DFT results

ωB97M-V/SMD//B3LYP-D4 gives H₃PO₄-mediated Si–N bond hydrolysis in SiF₃–NHBH₂ (SiBN cluster model) in water (explicit solvation by 3 further H2O, 1 mol dm⁻³ etchant, by an associative mechanism) (remark: this method missed its lab check) an electronic energy change on forming the reactant complex from the isolated reactants of -29.9 kJ mol⁻¹, a ΔE_elec of the first intermediate (adduct) vs. separated reactants of -38.5 kJ mol⁻¹, a ΔE(TS2, H transfer) relative to separated reactants of -38.0 kJ mol⁻¹, an E_elec rel. to isolated reactants (2nd intermediate, adduct) of -42.7 kJ mol⁻¹, a ΔEel of the H-transfer transition state TS3 vs. separated reactants of 5.9 kJ mol⁻¹ and a ΔE(IM3, adduct) relative to separated reactants of -38.8 kJ mol⁻¹.

ωB97M-V/SMD//B3LYP-D4 predicts that the aqueous-phase oxidation of Si(SiH₃)(OH)₂-SiH₃ (a model cluster for silicon) by HO₂⁻ at the Si-Si bond (reactants plus 6 explicit H2O, etchant conc. 1 M, multistep oxidative route) (remark: this method missed its lab check) has an electronic energy change on forming the reactant complex from the isolated reactants of -79.3 kJ mol⁻¹, an electronic energy of transition state 1 (silicon–oxygen bond formation) referenced to the infinitely separated reactants of -54.2 kJ mol⁻¹, an Eel(adduct intermediate) − Eel(separated reactants) of -71.3 kJ mol⁻¹, a relative electronic energy of TS2 (Si-O forming, Si-Si breaking, O-O breaking, H transfer) vs. separated reactants of -48.0 kJ mol⁻¹ and an electronic energy change from the isolated reactants to the product complex of -625.4 kJ mol⁻¹.

ωB97M-V/SMD//B3LYP-D4 gives Ge–Si bond cleavage in GeH(SiH₃)₂-SiH₃ (a cluster model of SiGe) by aqueous F⁻ in the presence of NH₄⁺ (reactants plus 3 explicit H2O, preformed etchant complex conc. 1 M, direct non-adduct route) (remark: this method missed its lab check) an electronic energy change on forming the reactant complex from the isolated reactants of -25.8 kJ mol⁻¹, an electronic energy of the first transition state relative to the separated reactants (Ge-F forms, Ge-O forms and Ge-Si breaks) of 121.0 kJ/mol, a relative electronic energy of the bond-cleaved intermediate with a new group on the central atom (separated reactants as zero) of 118.2 kJ mol⁻¹, a ΔE(TS2, H transfer) relative to separated reactants of 129.5 kJ mol⁻¹ and an electronic energy change from the isolated reactants to the product complex of 5.0 kJ mol⁻¹.

ωB97M-V/SMD//B3LYP-D4 predicts that the splitting of the Si–Cl bond in Si(SiH₃)₃–Cl (a cluster mimicking Si after halogen-based etching) by molecular water under aqueous conditions (no additional explicit H2O molecules, 1 mol/L etchant, direct route without an adduct) (remark: this method missed its lab check) has an electronic energy change on forming the reactant complex from the isolated reactants of -15.1 kJ mol⁻¹, a ΔEel of the TS relative to the separated reactants, concerted Si-O formation, Si-Cl breaking and H transfer of 68.7 kJ mol⁻¹ and an electronic energy change from the isolated reactants to the product complex of 17.3 kJ mol⁻¹.

ωB97M-V/SMD//B3LYP-D4 gives the aqueous oxidation of the Si-Si bond of Si(OH)3-Si(SiH3)2GeH3 (a cluster model of SiGe) by peracetic acid (3 further explicit waters, etchant at 1 mol/L, multistep oxidation) (remark: this method missed its lab check) an electronic energy change on forming the reactant complex from the isolated reactants of -54.5 kJ mol⁻¹, a TS1 electronic energy relative to infinitely separated reactants (Si-O bond forming, H transferring) of 4.7 kJ mol⁻¹, a ΔE_elec of the first intermediate (adduct) vs. separated reactants of -12.7 kJ mol⁻¹, a ΔE(TS2, H transfer) relative to separated reactants of -12.0 kJ mol⁻¹, an E_elec rel. to isolated reactants (2nd intermediate, adduct) of -29.1 kJ mol⁻¹ and an electronic energy of the third transition state relative to the separated reactants (Si-O forms, Si-Si breaks, O-O breaks and H transfer) of -1.9 kJ/mol.

ωB97M-V/SMD//B3LYP-D4 gives the aqueous cleavage of the Ge-Ge bond of Ge(OH)-Ge at a corner of a ten-atom cage cut from germanium and capped with H, as on a (111) face (a cluster model of germanium) by HF (3 further explicit waters, etchant at 1 mol/L, associative path) (remark: this method missed its lab check) an electronic energy change on forming the reactant complex from the isolated reactants of -39.9 kJ mol⁻¹, an electronic energy of transition state 1 (germanium–fluorine bond formation) referenced to the infinitely separated reactants of 44.8 kJ mol⁻¹, a ΔE_elec of the first intermediate (adduct) vs. separated reactants of 32.7 kJ mol⁻¹, a relative electronic energy of the second intermediate (bond cleaved, new group at the center, separated reactants set to zero) of 72.5 kJ mol⁻¹, a ΔEel of the H-transfer transition state TS3 vs. separated reactants of 89.2 kJ mol⁻¹ and an electronic energy change from the isolated reactants to the product complex of -42.7 kJ mol⁻¹.

ωB97M-V/SMD//B3LYP-D4 predicts that the reaction SiF₃-OHf(OH)₃ + H₃PO₄ (aqueous Si–O cleavage, Hf silicate cluster model) (explicit solvation by 3 further H2O, 1 mol dm⁻³ etchant, by an associative mechanism) (remark: this method missed its lab check; includes the metal's uptake of water; the metal may hold too few waters; forms with a further bridge, which can be much lower, were left out) has an electronic energy change on forming the reactant complex from the isolated reactants of -141.9 kJ mol⁻¹, an electronic energy of transition state 1 (silicon–oxygen bond formation) referenced to the infinitely separated reactants of -118.1 kJ mol⁻¹, a ΔE_elec of the first intermediate (adduct) vs. separated reactants of -142.8 kJ mol⁻¹, a ΔE(TS2, H transfer) relative to separated reactants of -99.4 kJ mol⁻¹, an E_elec rel. to isolated reactants (2nd intermediate, adduct) of -129.9 kJ mol⁻¹ and an E_elec(TS3, Si–O cleavage) − ΣE_elec(isolated reactants) of -81.7 kJ mol⁻¹.

ωB97M-V/SMD//B3LYP-D4 gives the aqueous cleavage of the Si-C bond of Si(OH)3-CH2F (a cluster model of a low-k film, as made or after a plasma) by OH⁻ (3 further explicit waters, etchant at 1 mol/L, associative path) (remark: this method missed its lab check) an electronic energy change on forming the reactant complex from the isolated reactants of -86.1 kJ mol⁻¹, an electronic energy of transition state 1 (silicon–oxygen bond formation) referenced to the infinitely separated reactants of -40.8 kJ mol⁻¹, an Eel(adduct intermediate) − Eel(separated reactants) of -77.6 kJ mol⁻¹, an electronic energy of TS2 (Si-C bond cleavage and H transfer) relative to the separated reactants of 9.2 kJ mol⁻¹ and an electronic energy change from the isolated reactants to the product complex of -187.9 kJ mol⁻¹.

ωB97M-V/SMD//B3LYP-D4 predicts that In–N bond cleavage in In(OH)₂(H₂O)-NH₂ (a cluster model of InN) by HBr in aqueous solution (microsolvated by 3 additional H2O, c(preassociated etchant) = 1 mol/L, entering ligand first adds to the metal center) (remark: this method missed its lab check; includes the metal's uptake of water; the metal may hold too few waters) has an electronic energy change on forming the reactant complex from the isolated reactants of -130.5 kJ mol⁻¹, an electronic energy change from separated reactants to the intermediate in which the metal has gained a ligand other than water and the bond is still intact of -144.9 kJ mol⁻¹ and an electronic energy change from the isolated reactants to the product complex of -127.0 kJ mol⁻¹.

ωB97M-V/SMD//B3LYP-D4 predicts that H2O, assisted by H₃PO₄, cleaving the Si-Si bond of SiHF-Si in water on an edge of a ten-atom silicon cluster capped with H modelling a (100) surface (explicit solvation by 3 further H2O, 1 mol dm⁻³ etchant, by an associative mechanism) (remark: this method missed its lab check) has an electronic energy change on forming the reactant complex from the isolated reactants of -42.0 kJ mol⁻¹, a TS1 electronic energy relative to infinitely separated reactants (Si-O bond forming, H transferring) of 20.5 kJ mol⁻¹, a ΔE_elec of the first intermediate (adduct) vs. separated reactants of 4.6 kJ mol⁻¹, an electronic energy of transition state 2, where the silicon–silicon bond breaks, relative to infinitely separated reactants of 25.0 kJ mol⁻¹, a relative electronic energy of the second intermediate (bond cleaved, new group at the center, separated reactants set to zero) of 27.6 kJ mol⁻¹ and a ΔE_elec of the third TS (3 H transfers) relative to the isolated reactants of 41.5 kJ mol⁻¹.